Calculated properties

formula; functional; remark; energy of formation from Al(s), CH₄(g) and H₂(g) [eV]
AlHCp adsorbed on Al/Ir-terminated IrAl(110); RPBE//rev-vdW-DF2; the same calculation in rev-vdW-DF2 missed its lab check; 5.10